{"compound": "Ge1 Sb2 Se2 Te2", "system": "nanosheet, in-plane uniaxial ε = -2%, ⊥ shortest lattice translation", "method": "rVV10", "computed E_gap [eV]": 0.4}
{"compound": "Cd6S3Se2Te", "space_group": "P3m1", "system": "-0.75% biaxial strain in the (0001) plane", "method": "SevenNet-l3i5 (machine-learned potential)", "atomic volume [A^3/atom]": 29}
{"compound": "Ba1 O6 Sr1 Ti2", "space_group": "Cm", "system": "+1.6% biaxial strain parallel to (010), zero out-of-plane strain", "method": "PBEsol", "effective mass of electrons [mₑ]": 1.05}
{"compound": "As1 Hg3 I1 Se4", "space_group": "P6_3mc", "system": "at 3 GPa", "method": "PBEsol", "directionally averaged hole effective mass (harmonic mean) [mₑ]": 0.906}